DFT results

Q: What does transition-state theory on r²SCAN+rVV10 give for one HCl molecule in OSG network (SiCOH) of composition Si₃₂C₁₆O₄₈H₃₂ whose bridging units are 25% CH₂ (in the ring of 9 Si, 3 C and 6 O forming one cell's limiting constriction, whose centre lies 0.81 Å from the nearest atom of the undistorted network, shortest contact 1.61 Å for H···O) (remark: not checked against measurements; the glass is a bond-switching model; the top is approximate, as no saddle converged; uncertain by an order of magnitude or more; a real film may be far more permeable)?
A: The decadic logarithm of the gas permeability coefficient in mol·m⁻¹·s⁻¹·Pa⁻¹ for that cell at infinite dilution and 200 °C is -27.4 and the decadic logarithm of the gas permeability coefficient in mol·m⁻¹·s⁻¹·Pa⁻¹ for that cell at infinite dilution and 400 °C is -23.9.

Task: estimate the transition-state theory on r²SCAN+rVV10 result for one CO2 molecule in amorphous SiO₂ (OH/Si = 1/6, modeled as Si₃₆O₇₅H₆) (single-cell bottleneck, center-to-nearest-atom distance 2.14 Å in the pristine glass, closest approach 1.83 Å between O and H) (remark: not checked against measurements; the glass is a bond-switching model; a lower path may be missing; uncertain by an order of magnitude or more; a real film may be far more permeable).
Answer: decadic logarithm of the gas permeability coefficient in mol·m⁻¹·s⁻¹·Pa⁻¹ for that cell at infinite dilution and 200 °C -18.3 and decadic logarithm of the gas permeability coefficient in mol·m⁻¹·s⁻¹·Pa⁻¹ for that cell at infinite dilution and 400 °C -17.4

Q: What does transition-state theory on r²SCAN+rVV10 give for one N2 molecule in amorphous SiO2 of low density (at one cell's bottleneck, centred 2.89 Å from the nearest atom of the undisturbed glass, closest contact N to O 2.94 Å) (remark: not checked against measurements; the glass is a bond-switching model; the top is approximate, as no saddle converged; uncertain by an order of magnitude or more; a real film may be far more permeable)?
A: The decadic logarithm of the gas permeability coefficient in mol·m⁻¹·s⁻¹·Pa⁻¹ for that cell at infinite dilution and 25 °C is -12.4, the decadic logarithm of the gas permeability coefficient in mol·m⁻¹·s⁻¹·Pa⁻¹ for that cell at infinite dilution and 200 °C is -13.0, the decadic logarithm of the gas permeability coefficient in mol·m⁻¹·s⁻¹·Pa⁻¹ for that cell at infinite dilution and 400 °C is -13.2 and the decadic logarithm of the gas permeability coefficient in mol·m⁻¹·s⁻¹·Pa⁻¹ for that cell at infinite dilution and 900 °C is -13.3.

Q: What does transition-state theory on r²SCAN on r²SCAN+rVV10 geometries give for one Ne atom in amorphous organosilicate dielectric (SiCOH) averaging 0.67 methyl groups per silicon atom (simulated as Si₂₇C₁₈O₄₅H₅₄) (remark: not checked against measurements; the glass is a bond-switching model; uncertain by an order of magnitude or more; a real film may be far more permeable; in some cells a lower path may be missing, or the top is approximate, as no saddle converged)?
A: The log10 permeability in mol/(m s Pa) at 25 °C (dilute-gas limit, median of 5 cells) is -14.9, the log10 permeability in mol/(m s Pa) at 200 °C (dilute-gas limit, median of 5 cells) is -14.2 and the log10 permeability in mol/(m s Pa) at 400 °C (dilute-gas limit, median of 5 cells) is -13.8.

Q: What does transition-state theory on PBE0-D3(BJ) on r²SCAN+rVV10 geometries give for one HCl molecule in a-C:H with a hydrogen content of 36 at.% (simulation cell C₉₆H₅₄) (remark: not checked against measurements; the glass is a bond-switching model; may hold only below about 10^4 Pa; for the intact gas, which may also react with the glass; uncertain by an order of magnitude or more; a real film may be far more permeable; in some cells a lower path may be missing)?
A: The log10 permeability in mol/(m s Pa) at 25 °C (dilute-gas limit, median of 5 cells) is -52.5.

Task: estimate the transition-state theory on r²SCAN+rVV10 result for one H2 molecule in ZrO₂ (amorphous) (diffusion bottleneck of a single cell, in an Zr4O4 ring, centered 0.64 Å from the closest atom of the guest-free glass, closest contact d(H–O) = 1.90 Å) (remark: not checked against measurements; a learned potential made the glass; bonds of the glass change; for the intact gas, which may also react with the glass; uncertain by an order of magnitude or more; a real film may be far more permeable).
Answer: decadic logarithm of the gas permeability coefficient in mol·m⁻¹·s⁻¹·Pa⁻¹ for that cell at infinite dilution and 25 °C -47.4, decadic logarithm of the gas permeability coefficient in mol·m⁻¹·s⁻¹·Pa⁻¹ for that cell at infinite dilution and 200 °C -35.0 and decadic logarithm of the gas permeability coefficient in mol·m⁻¹·s⁻¹·Pa⁻¹ for that cell at infinite dilution and 400 °C -28.7

Task: estimate the transition-state theory on r²SCAN+rVV10 result for one H2 molecule in Si₃N₄ (amorphous) (at the bottleneck found in one amorphous cell, encircled by 4 Si and 4 N atoms, centered 1.8 Å from the closest unperturbed network atom, H and Si making the closest contact at 1.87 Å) (remark: not checked against measurements; a learned potential made the glass; for the intact gas, which may also react with the glass; uncertain by an order of magnitude or more; a real film may be far more permeable).
Answer: decadic logarithm of the gas permeability coefficient in mol·m⁻¹·s⁻¹·Pa⁻¹ for that cell at infinite dilution and 25 °C -69.9, decadic logarithm of the gas permeability coefficient in mol·m⁻¹·s⁻¹·Pa⁻¹ for that cell at infinite dilution and 200 °C -49.1, decadic logarithm of the gas permeability coefficient in mol·m⁻¹·s⁻¹·Pa⁻¹ for that cell at infinite dilution and 400 °C -38.6 and decadic logarithm of the gas permeability coefficient in mol·m⁻¹·s⁻¹·Pa⁻¹ for that cell at infinite dilution and 900 °C -28.0

Q: What does transition-state theory on rev-vdW-DF2 on r²SCAN+rVV10 geometries give for one N2 molecule in amorphous organosilicate dielectric (SiCOH) averaging 0.33 methyl groups per silicon atom (simulated as Si₃₀C₁₀O₅₅H₃₀) (remark: not checked against measurements; the glass is a bond-switching model; uncertain by an order of magnitude or more; a real film may be far more permeable; in some cells what the saddle joins is unconfirmed, or the top is approximate, as no saddle converged, or the barrier is only a lower bound for its path)?
A: The log10 permeability in mol/(m s Pa) at 25 °C (dilute-gas limit, median of 5 cells) is -23.8, the log10 permeability in mol/(m s Pa) at 200 °C (dilute-gas limit, median of 5 cells) is -20.4 and the log10 permeability in mol/(m s Pa) at 400 °C (dilute-gas limit, median of 5 cells) is -18.6.

Task: estimate the transition-state theory on r²SCAN+rVV10 result for one Kr atom in Si₄O₅N₂ (amorphous) (in the ring of 8 Si, 4 N and 4 O forming one cell's limiting constriction, whose centre lies 1.77 Å from the nearest atom of the undistorted network, shortest contact 2.53 Å for Kr···O) (remark: not checked against measurements; a learned potential made the glass; uncertain by an order of magnitude or more; a real film may be far more permeable).
Answer: decadic logarithm of the gas permeability coefficient in mol·m⁻¹·s⁻¹·Pa⁻¹ for that cell at infinite dilution and 25 °C -79.3, decadic logarithm of the gas permeability coefficient in mol·m⁻¹·s⁻¹·Pa⁻¹ for that cell at infinite dilution and 200 °C -55.4, decadic logarithm of the gas permeability coefficient in mol·m⁻¹·s⁻¹·Pa⁻¹ for that cell at infinite dilution and 400 °C -43.3 and decadic logarithm of the gas permeability coefficient in mol·m⁻¹·s⁻¹·Pa⁻¹ for that cell at infinite dilution and 900 °C -31.0

Task: estimate the transition-state theory on r²SCAN+rVV10 result for one NO molecule in non-crystalline SiCN hydrogenated to 39 at.% H (cell formula Si₃₆N₂₂C₂₈H₅₄) (single-cell bottleneck, center-to-nearest-atom distance 1.95 Å in the pristine glass, closest approach 2.12 Å between N and H) (remark: not checked against measurements; the glass is a bond-switching model; the search can miss sites where the gas takes an electron or reacts; uncertain by an order of magnitude or more; a real film may be far more permeable).
Answer: decadic logarithm of the gas permeability coefficient in mol·m⁻¹·s⁻¹·Pa⁻¹ for that cell at infinite dilution and 25 °C -18.7, decadic logarithm of the gas permeability coefficient in mol·m⁻¹·s⁻¹·Pa⁻¹ for that cell at infinite dilution and 200 °C -17.4 and decadic logarithm of the gas permeability coefficient in mol·m⁻¹·s⁻¹·Pa⁻¹ for that cell at infinite dilution and 400 °C -16.7

Task: estimate the transition-state theory on r²SCAN+rVV10 result for one CO2 molecule in P2O5-SiO2 glass with an atomic ratio Si:P of 8:1 (model composition Si₃₂P₄O₇₄) (in the ring of 7 Si, 1 P and 8 O forming one cell's limiting constriction, whose centre lies 2.04 Å from the nearest atom of the undistorted network, shortest contact 2.48 Å for C···O) (remark: not checked against measurements; the glass is a bond-switching model; may hold only below about 10^4 Pa; uncertain by an order of magnitude or more; a real film may be far more permeable).
Answer: decadic logarithm of the gas permeability coefficient in mol·m⁻¹·s⁻¹·Pa⁻¹ for that cell at infinite dilution and 25 °C -32.7